compound  case  theory  remark  result
clean m-ZrO₂(-111)  C atom (in C12H29N3Ta; bonded to 2 H, N and C; one of 4 alike) of reacted Ta(NtBu)(NEt2)3 (split into C12H29N3Ta (on O and Zr) and C4H10N (on Zr)), coverage 0.56 per nm²  HSE06 ΔSCF on r²SCAN+rVV10 geometries  its lab check passed, but had no case like this; other products may be lower  binding energy Eb of the carbon 1s level with respect to the vacuum level of the surface without adsorbates (calibrated to one measured line) 291.23 eV
hydroxylated (-111) surface of monoclinic HfO₂ (2.3 terminal OH/nm², 2.3 bridging OH/nm², 2.3 H₂O/nm²)  C atom (in C5H7O2; bonded to O and 2 C; one of 2 alike) of reacted acetylacetone (enol) (split into C5H7O2 (on Hf) and H (on O)), coverage 0.76 per nm²  HSE06 ΔSCF on r²SCAN+rVV10 geometries  its lab check passed, but had no case like this; other products may be lower  binding energy Eb of the carbon 1s level with respect to the vacuum level of the surface without adsorbates (calibrated to one measured line) 292.05 eV
clean NiSi(010) slab (Miller indices referred to the Pnma cell with b shortest)  C atom (bonded to 2 H, N and C; one of 6 alike) of intact adsorbed Ta(NtBu)(NEt2)3, coverage 0.44 per nm²  PBEsol ΔSCF on r²SCAN+rVV10 geometries  its lab check passed, but had no case like this; the thin slab distorts; the surface is metastable, as it has a lower form  C 1s BE (vs. EF, one-point calibration to experiment) 286.26 eV
bare Ru(0001)  C atom (bonded to 2 H and 2 C, and to Ru of the surface) of intact adsorbed CpH, coverage 0.99 per nm²  PBEsol ΔSCF on r²SCAN+rVV10 geometries  its lab check passed, but had no case like this  C 1s BE (vs. EF, one-point calibration to experiment) 284.80 eV
Si(100)-(2×1), with one F on each dimer atom  C atom (bonded to 3 H and N; C-N 1.47 Å; one of 2 alike) of intact adsorbed Zr(NMe2)4, coverage 0.85 per nm²  r²SCAN ΔSCF on r²SCAN+rVV10 geometries  its lab check passed, but had no case like this; at best metastable, as a reacted form is lower  binding energy Eb of the carbon 1s level with respect to the vacuum level of the surface without adsorbates (calibrated to one measured line) 291.52 eV
bare r-TiO₂(110) (rutile phase)  C atom (in CHO2; bonded to H and 2 O) of reacted HCOOH (split into CHO2 (on Ti) and H (on O)), coverage 0.87 per nm²  PBEsol ΔSCF on r²SCAN+rVV10 geometries  other products may be lower; less sure, as electrons probably drifted into a level that the hole pulls down  binding energy Eb of the carbon 1s level with respect to the vacuum level of the surface without adsorbates (calibrated to one measured line) 294.23 eV
NH/TiN(111) (1 ML, bulk-continuation N sites)  C atom (in C9H21O3Ti; bonded to H, O and 2 C; one of 3 alike) of the adsorbed product of the step N-H* + Ti(OiPr)4 → N-Ti(OiPr)3* + iPrOH, coverage 1.08 per nm²  r²SCAN ΔSCF on r²SCAN+rVV10 geometries  its lab check passed, but had no case like this; an idealized termination; the product may have lower forms; the hole is probably overscreened in this small cell  C 1s BE (vs. EF, one-point calibration to experiment) 287.90 eV
hydroxylated α-cristobalite SiO₂(101) (single silanols, 4.9 OH/nm²)  C atom (in C8H17FeN2; bonded to 2 N and C) of the adsorbed product of the step O-H* + Fe(iPr-amd)2 → O-Fe(iPr-amd)* + HiPr-amd (iPr-amd = N,N'-diisopropylacetamidinato), coverage 0.61 per nm²  r²SCAN ΔSCF on r²SCAN+rVV10 geometries  its lab check passed, but had no case like this; the product may have lower forms; less sure, as electrons probably drifted into a level that the hole pulls down  binding energy Eb of the carbon 1s level with respect to the vacuum level of the surface without adsorbates (calibrated to one measured line) 291.79 eV
clean α-Al₂O₃(0001) surface  C atom (bonded to 2 H, N and C; one of 2 alike) of intact adsorbed HNEt2, coverage 0.73 per nm²  PBEsol ΔSCF on r²SCAN+rVV10 geometries  -  binding energy Eb of the carbon 1s level with respect to the vacuum level of the surface without adsorbates (calibrated to one measured line) 291.54 eV
hydroxylated hexagonal (wurtzite) ZnO(10-10) with terminal OH at 3.0, bridging OH at 3.0 and H₂O at 3.0 per nm²  C atom (in C5HF6O2; bonded to H and 2 C) of reacted hexafluoroacetylacetone (enol) (split into C5HF6O2 (on Zn) and H (on O)), coverage 0.75 per nm²  r²SCAN ΔSCF on r²SCAN+rVV10 geometries  its lab check passed, but had no case like this; other products may be lower  binding energy Eb of the carbon 1s level with respect to the vacuum level of the surface without adsorbates (calibrated to one measured line) 289.59 eV
uncovered (110) face of molybdenum  C atom (bonded to 2 F, and to 3 Mo of the surface) of intact adsorbed CF2, coverage 0.89 per nm²  PBEsol ΔSCF on r²SCAN+rVV10 geometries  its lab check passed, but had no case like this; at best metastable, as a reacted form is lower  C 1s BE (vs. EF, one-point calibration to experiment) 286.80 eV
AlN(10-10) with one NH₂ on each surface Al atom and one H on each surface N atom  C atom (bonded to 3 H and Al; C-Al 1.95 Å) of intact adsorbed AlMe2Cl, coverage 1.08 per nm²  PBEsol ΔSCF on r²SCAN+rVV10 geometries  its lab check passed, but had no case like this  binding energy Eb of the carbon 1s level with respect to the vacuum level of the surface without adsorbates (calibrated to one measured line) 287.47 eV